Calculated properties

When a surface As atom (bonded to H, 2 Ga and In; 0.6 Å below the adsorbate-free surface's top heavy atom) beside reacted HCl (split into Cl (on In) and H (on As)) on bare In0.5Ga0.5As (110) substrate (0.69 nm⁻² coverage) is calculated with HSE06 ΔSCF on r2SCAN+rVV10 geometries (remark: its lab check passed, but had no case like this; the alloy is an ordered stand-in; other products may be lower), the As 3d5/2 binding energy shift relative to the substrate peak is 0.75 eV.

We ran r2SCAN ΔSCF on r2SCAN+rVV10 geometries on a surface As atom (bonded to 3 Ga, and to Si of the adsorbate; 0.4 Å below the adsorbate-free surface's top heavy atom) beside reacted Si2Cl6 (split into Cl5Si2 (on As) and Cl (on Ga)) on bare GaAs (110) substrate (0.74 nm⁻² coverage) (remark: its lab check passed, but had no case like this; other products may be lower) and found that its As 3d5/2 binding energy shift relative to the substrate peak is 0.50 eV, its initial-state As 3d5/2 chemical shift referenced to the substrate signal is 0.26 eV and its ΔBE_final(As 3d5/2) vs. substrate peak is 0.24 eV.

We ran PBEsol ΔSCF on r2SCAN+rVV10 geometries on an As atom (bonded to 3 H, and to Al of the surface) of intact adsorbed AsH3 on amorphous Al2O3 with 7.2 F per nm² (coverage 0.90 per nm²) (remark: not checked against measurements; one small patch, and a learned potential made the glass; the surface is metastable, as it has a lower form) and found that its As 3d5/2 binding energy shift relative to As bonded to 3 H in gas-phase AsH3 is 1.07 eV.